First-principles data

Q: What does r²SCAN with semicore states give for an O atom (bonded to 4 Ga at 1.85 to 2.26 Å) in amorphous In-Ga-Zn oxide (In:Ga:Zn = 1:4:1) (defect-free, quenched sample 4) (remark: such values missed their lab check; a learned potential made the glass)?
A: The quadrupole coupling C_Q of ¹⁷O is 2.98 MHz.

Task: estimate the r²SCAN on r²SCAN+rVV10 geometries result for the adsorbed product of the step O-H* + [Cu(iPr-amd)]2 → O-Cu2(iPr-amd)* + HiPr-amd (iPr-amd = N,N'-diisopropylacetamidinato) on hydroxylated α-Al2O3(0001), with 15.3 bridging OH per nm² (coverage 0.73 per nm²) (remark: the product may have lower forms).
Answer: shift of the vacuum level by the adsorbate (relative to the adsorbate-free surface) -0.17 eV

Task: estimate the r²SCAN-D4//ωB97X-D3(BJ) result for a ligand-exchange intermediate for HfH(CH₃O)₃(g) + BH₃(g) → HfH₂(CH₃O)₂(g) + BH₂OCH₃(g) (singlet, with both the old and the new bonds) (remark: not checked against measurements).
Answer: enthalpy at 298 K relative to the separated reactants -130.8 kJ/mol

Task: estimate the rev-vdW-DF2 result for the band of the symmetric Mo-O stretch of O bonded to Mo and W (one mode per cell) at the reacting site after the step MoO2Cl2 → MoO2Cl* + Cl* on bare monoclinic WO₃ (001) slab (1.1 nm² cell) (remark: such values missed their lab check in r2SCAN+rVV10; the product may have lower forms).
Answer: harmonic wavenumber 912 cm-1

Task: estimate the RPBE//rev-vdW-DF2 result for cyclo[CH(SiH3)CHCHCHCH] adsorbed on Si/Ti-terminated Ti5Si3(0001) (remark: the same calculation in rev-vdW-DF2 missed its lab check on binding energies; the program warned about an electronic state; some starts fell apart, so it may be short-lived).
Answer: harmonic free energy of adsorption at 10 Pa (200 °C) -0.27 eV, harmonic free energy of adsorption at 10 Pa (300 °C) 0.02 eV and harmonic free energy of adsorption at 10 Pa (400 °C) 0.30 eV

Q: What does HISS give for an iron–vacancy defect pair (Fe(Ga)–v(N)) in hexagonal GaN (net spin 4 μB at charge +2 and 5 μB at charge +1) (remark: such values missed their lab check)?
A: The relaxation energy (charge +2, from the geometry of charge +1) is 1.24 eV, the Huang Rhys factor (charge +2, from the geometry of charge +1) is 59, the effective phonon energy (charge +2, along the +2/+1 configuration coordinate) is 19 meV, the relaxation energy (charge +1, from the geometry of charge +2) is 1.02 eV, the Huang Rhys factor (charge +1, from the geometry of charge +2) is 50 and the effective phonon energy (charge +1, along the +2/+1 configuration coordinate) is 18 meV.

Task: estimate the r²SCAN+rVV10 result for the reaction SiHCl(g) → SiHCl* (addition to dangling bonds; the Si atom bridges the two sites) at the two atoms of one dimer (bare Si and bare Si) on 3C-SiC(001)-2×1 with H on all other surface sites (1.52 nm² cell) (remark: other bonds change too; the product isn't quite the equation's).
Answer: zero-point correction to the reaction energy (from the separated reactants to the product) 0.12 eV

Task: estimate the rev-vdW-DF2 result for subsurface interstitial B under the ferromagnetic Ni(111) surface (2.1 B atoms/nm², most stable site up to 2.15 Å deep).
Answer: vibrational frequency of B in the fixed host (lowest of three modes) 590 cm⁻¹, vibrational frequency of B in the fixed host (middle of three modes) 594 cm⁻¹ and vibrational frequency of B in the fixed host (highest of three modes) 672 cm⁻¹

Task: estimate the DFT (LDA) result for antipolar orthorhombic (Pbca) ZrO2 with Sn on 6.25% of the cation sites (clamped to the polar phase's (111) plane at -2% biaxial strain, in its own lowest orientation, one quasi-random Zr30Sn2O64 cell) (remark: not checked against measurements).
Answer: shortest edge of the pseudocubic cell 4.957 Å, middle edge of the pseudocubic cell 4.997 Å and longest edge of the pseudocubic cell 5.172 Å

Q: What does r²SCAN ΔSCF on r²SCAN+rVV10 geometries give for a Ti atom (in C9H21O3Ti; bonded to 3 O, and to Si of the surface) of the adsorbed product of the step Si-H* + Ti(OiPr)4 → Si-Ti(OiPr)3* + iPrOH on Si0.5Ge0.5(100)-(2×1), with one H on each dimer atom (coverage 0.82 per nm²) (remark: its lab check passed, but had no case like this; one random arrangement of the alloy; its calibration, in a metal, may not carry over; the product may have lower forms; less sure, as electrons probably drifted into a level that the hole pulls down; less sure for a transition metal in a compound)?
A: The core-level Ti 2p3/2 binding energy (from the vacuum level of the adsorbate-free surface, calibrated to one measured line) is 460.99 eV.

Task: estimate the PBEsol on r²SCAN geometries result for indium diffusion by exchange with a vacancy in RuSi [Pm3̄m, no. 221] (on Si's site, paired with a vacancy of Si, rich limits set by the pure elements or spontaneous vacancies, ignoring other compounds) (remark: the same calculation in r2SCAN missed its lab check; diffusion in real samples may be far faster).
Answer: activation energy of diffusion with equilibrium vacancies (Ru-rich) 2.23 eV and activation energy of diffusion with equilibrium vacancies (Si-rich) 3.15 eV

Task: estimate the RPBE ΔSCF on r²SCAN+rVV10 geometries result for a surface Ta atom (bonded to H and 10 Ta; level with the adsorbate-free surface's top heavy atom; one of 4 alike) beside the adsorbed product of the step SiH3* → SiH2* + H* (earlier: SiH4 dissociates at its bond to H) on bare Ta(110) (coverage 0.81 per nm²) (remark: its lab check passed, but had no case like this; the product may have lower forms).
Answer: core-level Ta 4f7/2 binding energy (from the Fermi level, calibrated to one measured line) 21.89 eV and core-level Ta 4f7/2 binding-energy shift (relative to the substrate's own line) 0.32 eV

Q: What does RPBE//r²SCAN+rVV10 give for the reaction O-H* + MoCl5 → O-MoCl4* + HCl (first ligand exchange) on hydroxylated monoclinic-phase HfO₂ (1̄11), OH site density 2.3 per nm² terminal plus 2.3 per nm² bridging (1.31 nm² cell) (remark: r2SCAN+rVV10 missed its lab check on barriers; a higher saddle may lie on the way; a lower path may exist)?
A: The transition-state energy (relative to the separated reactants) is 0.36 eV and the reverse barrier (from the adsorbed products) is 1.02 eV.

Q: What does r²SCAN+rVV10 give for polar orthorhombic (Pca21) ZrO2 with Al on 3.12% of the cation sites and H on 1.56% of the anion sites (stress-free, one quasi-random Zr31AlO63H cell, lowest unconstrained path found for polarization reversal in 32 formula units)?
A: The volume per cation site (at the transition state) is 33.82 Å³ and the computed band gap (at the transition state) is 4.42 eV.

Task: estimate the hybrid DFT (HSE06) result for interstitial F near the a-HfO₂/a-InGaZn₄O₇ interface (0.4 Å into the amorphous InGaZn4O7 from interface 2, bonded to 2 Hf at charge +1, bonded to 1 Hf at charge -1) (remark: one site in one model; the glass itself may hold the carrier; includes a wider rearrangement of the stack; involves a charge at which the stack's own anions bond to each other; the defect moves or rebonds away from this site; its depth differs with its charge; this method missed its lab check).
Answer: transition level above valence band of amorphous InGaZn4O7 (+1/-1) 1.71 eV, transition level below conduction band of amorphous InGaZn4O7 (+1/-1) 0.76 eV, transition level above valence band of amorphous HfO2 (+1/-1) 1.73 eV and transition level below conduction band of amorphous HfO2 (+1/-1) 3.82 eV

Task: estimate the optB86b-vdW on r²SCAN geometries result for Mn solute in ZrB₂ [P6/mmm, no. 191] (rich limits set by the pure elements or spontaneous vacancies, ignoring other compounds) (remark: the same calculation in r2SCAN missed its lab check; may not be converged with the cell's size; this route is in doubt).
Answer: equilibrium activation energy of diffusion by Zr vacancies, from its most stable site (Zr-rich) 10.57 eV and equilibrium activation energy of diffusion by Zr vacancies, from its most stable site (B-rich) 7.10 eV

Q: What does rev-vdW-DF2 give for Al(CH3CH(CH2)CH3)2(hfac) adsorbed on Al/Cu-terminated θ-CuAl2(101) (hfac: hexafluoroacetylacetonate) (remark: the surface itself rearranges)?
A: The zero-point energy change on adsorption is -0.04 eV, the net Bader charge on the adsorbate is -1.64 e, the work function change on adsorption (one adsorbate per 1.88 nm²) is 0.13 eV and the highest harmonic wavenumber of the adsorbate is 3083 cm-1.

Task: estimate the rev-vdW-DF2 result for the band of the N-H stretch of NH bonded to two Si (one mode per cell) at the reacting site before the step N-HfCl(NH2)2* + NH3 → N-Hf(NH2)3* + HCl (earlier: HfCl4 binds at N-H and loses Cl as HCl, then NH3 replaces the grafted group's Cl with NH2, releasing HCl (twice)) on β-Si₃N₄(0001) with 6.0 NH₂/nm² and 6.0 NH/nm² (1.5 nm² cell).
Answer: mean length of the stretching bonds 1.028 Å

Task: estimate the optB88-vdW//rev-vdW-DF2 result for the Cl adatom on SiCl-precovered, Si-terminated NbSi₂(101̄2) (3.9 SiCl per nm²) (1.53 nm² cell) (remark: the same calculation in rev-vdW-DF2 missed its lab check on clean surfaces).
Answer: adsorption energy (negative if bound) -3.28 eV and change in adsorption energy from the clean surface (positive if weaker) 0.39 eV

Task: estimate the r²SCAN with HSE06 band edges result for a rhodium dopant on a germanium site in quartz-type GeO₂.
Answer: zero phonon line (electron capture at charge +1) 2.98 eV, relaxation energy (electron capture at charge +1) 1.12 eV, mean phonon energy (electron capture at charge +1) 74 meV, classical barrier to nonradiative capture (electron capture at charge +1) 0.78 eV and emission width at 300 K (electron capture at charge +1) 0.72 eV

Q: What does LAK on r²SCAN geometries give for a Zn atom (neighbours O at 1.93, 2.04 and 2.11 Å; H at 1.70 Å; nearest metal Zn at 2.73 Å; 1.7 Å from the defect) at an O vacancy holding one H (charge +1; as H on metal; the missing O was bonded to 1 In and 2 Zn; nearest metals Zn at 1.9 Å, In at 1.9 Å, Zn at 2.4 Å, In at 3.4 Å and In at 3.5 Å) in amorphous In-Zn oxide (In:Zn = 2:1) (remark: such values missed their lab check; a learned potential made the glass)?
A: The quadrupole coupling C_Q of ⁶⁷Zn is 20.2 MHz and the field-gradient asymmetry η is 0.62.

Q: What does rev-vdW-DF2 give for the fragmentation of surface-bound Si₃H₈ into SiH₃SiH₂ and SiH₃ adsorbates on Si-terminated CoSi₂(111) after preadsorption of 9.0 × 10¹⁴ Cl atoms/cm² (1.12 nm² cell) (remark: not checked against measurements; the surface itself rearranges; the layer rearranges into a higher form than its reference, and a lower one may exist; an adsorbed state may be short-lived; may include a further rebuilding of the surface)?
A: The reaction energy (each species adsorbed separately) is 1.31 eV.

Q: What does LDA on r²SCAN+rVV10 geometries give for an isolated TiO₂(101) slab of 6 cation layers cleaved from bulk anatase (I41/amd) (2×1 cell, bare, doped with 2 Sm for Ti and 1 O vacancy per 39 Å² cell, dopants in the middle layers) (remark: not checked against measurements)?
A: The solution energy (taking up bixbyite Sm2O3 and giving off rutile TiO2) is 0.989 eV per Sm and the magnitude of the change on doping in the vacuum-level step is 0.31 eV.

Task: estimate the HSE06 ΔSCF result for a C atom (bonded to 3 Si at 1.78 to 1.80 Å; 3.3 Å from the defect's centre; 1.2 Å into the 4H-SiC from the interface) at interstitial C (charge 0; 1.1 Å into the amorphous SiO2 from the interface) in a stack of SiO₂-covered 4H-SiC(11̄00) (remark: atoms' shifts narrowly missed their lab check; one small model of the interface).
Answer: core-level C 1s binding-energy shift (relative to the same atom without the defect) -3.26 eV

Task: estimate the r²SCAN+rVV10 result for wurtzite AlN co-doped with In (12.5% of cation sites) and Y (12.5% of cation sites) (stress-free, one quasi-random Al36In6Y6N48 cell, uniform polarization reversal through the layered hexagonal structure).
Answer: volume per cation site (at the transition state) 22.45 Å³, c/a ratio (at the transition state) 1.286 and computed band gap (at the transition state) 2.39 eV

Task: estimate the r²SCAN ΔSCF result for a carbon–gallium defect pair (C(O)–Ga(Hf)) in ordered Hf₀.₅Zr₀.₅O₂ [Pc, no. 7] (polar orthorhombic phase, Hf and Zr in alternate (001) planes, charge +3, on the O site with 2 Zr at 2.04 to 2.16 Å and 1 Hf at 2.13 Å, atom: Ga with 4 O at 1.83 to 2.16 Å and 1 C at 1.94 Å, part of the defect) (remark: such values missed their lab check, which had only other elements).
Answer: core-level Ga 2p binding-energy shift (relative to Ga on Hf's site at charge -1) 0.03 eV, initial-state part of the Ga 2p shift (relative to Ga on Hf's site at charge -1) 0.23 eV and final-state (screening) part of the Ga 2p shift (relative to Ga on Hf's site at charge -1) -0.20 eV

Q: What does CCSD(T)//ωB97X-D3(BJ) give for GeH₄ + Si₂Cl₆ → GeH₃SiCl₃ + SiHCl₃ (silylation, gas phase) (remark: not checked against measurements; its basis overbinds saddles with such heavy atoms, so the barrier is probably too low)?
A: The activation enthalpy at 298 K (from separated reactants, singlet path) is 282.3 kJ/mol.

Task: estimate the hybrid DFT (HSE06) result for Al_ad on free-standing ML β-Sb (remark: such values missed their lab check).
Answer: transition level above valence band (+1/0) 0.17 eV, transition level below conduction band (+1/0) 1.63 eV, transition level relative to the vacuum level (+1/0) -5.07 eV, transition level above valence band (0/-1) 1.33 eV, transition level below conduction band (0/-1) 0.48 eV and transition level relative to the vacuum level (0/-1) -3.92 eV

Task: estimate the RPBE//r²SCAN+rVV10 result for a neutral In atom on Ga's site in GaSb(110) clean surface (1.58 nm² cell) (remark: r2SCAN+rVV10 missed its lab check).
Answer: segregation energy from the sixth atomic layer to the top atomic layer (negative if favourable) -0.21 eV, segregation energy from the sixth atomic layer to the second atomic layer (negative if favourable) -0.15 eV, segregation energy from the sixth atomic layer to the third atomic layer (negative if favourable) 0.00 eV and segregation energy from the sixth atomic layer to the fourth atomic layer (negative if favourable) -0.01 eV

Q: What does DFT (r2SCAN) give for a magnesium dopant on an aluminum site in 2H-AlN (net spin 1 μB at charge 0 and 0 μB at charge -1)?
A: The mass-weighted displacement ΔQ between the charge states (0/-1) is 0.79 amu^½ Å and the largest displacement of an atom between the charge states (0/-1) is 0.07 Å.

Task: estimate the r²SCAN+rVV10 result for a surface Ge atom (bonded to 3 Ge, and to F of the adsorbate; 0.7 Å below the adsorbate-free surface's top heavy atom) beside intact adsorbed WF6 on bare Ge(100), with buckled dimers (p(2×2)) (coverage 0.78 per nm²) (remark: partly dissociated, with a bond stretched by over 18%).
Answer: bond length Ge-Ge 2.45 Å and bond length Ge-F (to the adsorbate) 1.90 Å

Q: What does RPBE on rescaled r²SCAN geometries give for a free-standing [0001] NW (diameter 0.63 nm) of Al₃Ir [P6₃/mmc, no. 194] (16 atoms per repeat, as Al12Ir4, 300 K, current along the wire) (remark: not checked against measurements; partly reconstructed from the ideal cut)?
A: The ballistic conductance (Fermi level shifted by -0.2 eV) is 2.33 G₀, the ballistic conductance (Fermi level shifted by -0.1 eV) is 2.63 G₀, the ballistic conductance (Fermi level shifted by +0.1 eV) is 2.56 G₀ and the ballistic conductance (Fermi level shifted by +0.2 eV) is 1.77 G₀.